DFT results

The band of the antisymmetric C-H stretch of CH3 bonded to Al (2 modes per cell) at the reacting site after the step AlMe3 → AlMe2* + Me* on Ru(0001), with a quarter layer of O in hcp hollows (2×2) (1.0 nm² cell) was studied in r2SCAN+rVV10 (remark: such values missed their lab check in r2SCAN+rVV10; the product may have lower forms), where its harmonic wavenumber (intensity-weighted mean) equals 3084 cm-1, its anharmonic wavenumber (Morse estimate) equals 2955 cm-1 and its harmonic wavenumber with D in place of H equals 2279 cm-1.
The band of the antisymmetric C-H stretch of CH3 bonded to O (4 modes per cell) at the reacting site after the step Si-H* + SiPh(OMe)3 → Si-SiPh(OMe)2* + MeOH on Si(100)-(2×1) with the dangling bond of each dimer atom saturated by H (1.2 nm² supercell) was studied in PBEsol (remark: the product may have lower forms), where its harmonic wavenumber (intensity-weighted mean) equals 2987 cm-1.
Within rev-vdW-DF2, the band of the rock of CH3 bonded to Si (mixed with the antisymmetric Si-C stretch of CH3 bonded to Si; Al-O stretch of OH bonded to two Al; the 3rd highest in wavenumber of 3 such; 2 modes per cell) at the reacting site after the step O-H* + SiMe3(NMe2) → O-SiMe3* + HNMe2 on hydroxylated α-Al2O3(0001) with a bridging OH density of 15.3 nm⁻² (1.4 nm² supercell) (remark: such values missed their lab check in r2SCAN+rVV10; the product may have lower forms) is found to have a harmonic wavenumber (intensity-weighted mean) of 648 cm-1.
The band of the scissor of CH2 bonded to C and O (3 modes per cell) at the reacting site after the step O-H* + Hf(OEt)4 → O-Hf(OEt)3* + EtOH on OH-terminated α-cristobalite SiO2(101) with 4.9 single Si-OH groups per nm² (1.6 nm² supercell) was studied in rev-vdW-DF2 (remark: such values missed their lab check in r2SCAN+rVV10; the product may have lower forms), where its harmonic wavenumber (intensity-weighted mean) equals 1457 cm-1.
Within PBEsol, the band of the C-H stretch of CH3 bonded to N (the 2nd highest in wavenumber of 3 such; 2 modes per cell) at the reacting site after the step Hf(NMe2)4 → Hf(NMe2)3* + NMe2* on bare Ge(100), with buckled dimers (p(2×2)) (1.3 nm² cell) (remark: another conformer than in r2SCAN+rVV10; the product may have lower forms) is found to have a harmonic wavenumber (intensity-weighted mean) of 2798 cm-1.
The band of the symmetric C-H stretch of CH3 bonded to Ir (one mode per cell) at the reacting site before the step Me* → CH2* + H* (earlier: Me is adsorbed alone) on bare Ir(111) (1.0 nm² cell) was studied in r2SCAN+rVV10 (remark: such values missed their lab check in r2SCAN+rVV10), where its harmonic wavenumber equals 3003 cm-1, its anharmonic wavenumber (Morse estimate) equals 2870 cm-1 and its harmonic wavenumber with D in place of H equals 2146 cm-1.
Within r2SCAN+rVV10, the band of the rock of CH3 bonded to C (mixed with the rock of CH2 bonded to C and O; the 3rd highest in wavenumber of 3 such; 4 modes per cell) at the reacting site after the step O-H* + Si(OEt)4 → O-Si(OEt)3* + EtOH on amorphous InGaZnO4 with 6.9 OH per nm² (1.2 nm² cell) (remark: such values missed their lab check in r2SCAN+rVV10; one small patch, and a learned potential made the glass; the product may have lower forms) is found to have a harmonic wavenumber (intensity-weighted mean) of 801 cm-1 and a harmonic wavenumber with D in place of H of 604 cm-1.
Within r2SCAN+rVV10, the band of the wag of NH2 bonded to Al (mixed with the rock of NH2 bonded to Al; the higher in wavenumber of 2 such; 3 modes per cell) at the reacting site after the step N-H* + MoO2Cl2 → N-MoO2Cl* + HCl on (10-10) face of AlN whose topmost Al atoms each carry one NH2 and whose topmost N atoms each carry one H (0.9 nm² supercell) (remark: the product may have lower forms) is found to have a harmonic wavenumber (intensity-weighted mean) of 674 cm-1 and a harmonic wavenumber with D in place of H of 517 cm-1.
Within r²SCAN, C on O's site next to La on Hf's site in HfO2 in Pca21 (charge -1, at a 4-fold site of O, C1 symmetry, local vibrational mode: the only one, an asymmetric Hf-C-Hf stretch) (remark: its lab check passed, but had no case like this) is found to have a harmonic wavenumber of 879 cm-1 and a harmonic wavenumber (¹³C in place of ¹²C at the defect's C) of 850 cm-1.
The band of the antisymmetric deformation of CH3 bonded to C (mixed with the scissor of CH2 bonded to two C; 3 modes per cell) at the reacting site after the step N-H* + Si(nPr)(OMe)3 → N-Si(nPr)(OMe)2* + MeOH on β-Si3N4(0001) with 6.0 NH2/nm² and 6.0 NH/nm² (1.5 nm² supercell) was studied in rev-vdW-DF2 (remark: such values missed their lab check in r2SCAN+rVV10; the product may have lower forms), where its harmonic wavenumber (intensity-weighted mean) equals 1440 cm-1.
Within r2SCAN+rVV10, the band of the scissor of NH2 bonded to two Mo (2 modes per cell) at the reacting site after the step N2H4 → NH2* + NH2* (N2H4 dissociates at its N-N bond) on bare Mo(110) surface (1.1 nm² supercell) (remark: such values missed their lab check in r2SCAN+rVV10; the product may have lower forms) is found to have a harmonic wavenumber (intensity-weighted mean) of 1535 cm-1 and a harmonic wavenumber with D in place of H of 1131 cm-1.
Within r²SCAN, Ge on the Ga site adjacent to a native N interstitial (Ge_Ga–N_i) in wurtzite GaN (charge +1, C1 but nearly Cs symmetry, local vibrational mode: the 2nd highest of 4, an asymmetric Ge-N-Ga stretch) is found to have a harmonic wavenumber of 818 cm-1 and a harmonic wavenumber (¹⁵N in place of ¹⁴N at the defect's N) of 797 cm-1.
N on the C site adjacent to a H interstitial defect (N_C–H_i) in 3C-SiC (3C polytype, charge 0, C2v symmetry, local vibrational mode: the 3rd highest of 4) was studied in HSE06 at r2SCAN's lattice, where its harmonic wavenumber equals 1383 cm-1.
Al on the Zn site adjacent to a Zn-site vacancy (AlZn–VZn) in sphalerite ZnSe (charge -1, Cs symmetry, local vibrational mode: the highest of 3, mainly a stretch of Se-Al) was studied in HSE06 at r2SCAN's lattice, where its harmonic wavenumber (64-site cell, one k-point) equals 389 cm-1.
Within rev-vdW-DF2, the band of the wag of BH2 bonded to two Si (one mode per cell) at the reacting site after the step B2H6(g) → BH3* + BH3(g) (at the two atoms of one dimer (bare Si and bare Si)) on otherwise H-covered Si0.25Ge0.75(001)-2×1 (2.5 nm² cell) (remark: the product may have lower forms) is found to have a harmonic wavenumber of 725 cm-1.
Within HSE06 at r2SCAN's lattice, Mg on Hf's site next to N on O's site in HfZrO4 in Pc (polar orthorhombic phase, Hf and Zr in alternate (001) planes, charge +3, at a 3-fold site of O, C1 symmetry, local vibrational mode: the highest of 3) (remark: its lab check passed, but had no case like this) is found to have a harmonic wavenumber of 1426 cm-1.
Within RPBE at r2SCAN's lattice, O on As's site next to a vacancy of Ga in zinc-blende GaAs in F-43m (charge 0, C3v symmetry, local vibrational mode: the only one, 2-fold degenerate) (remark: another spin is lower in r2SCAN) is found to have a harmonic wavenumber (64-site cell, one k-point) of 401 cm-1.
Within r²SCAN, Mo on W's site next to P on Se's site in 2H-WSe2 in P63/mmc (2H polytype, at the measured lattice, charge 0, Cs symmetry, local vibrational mode: the highest of 3, mainly a stretch of Mo-P) is found to have a harmonic wavenumber of 367 cm-1.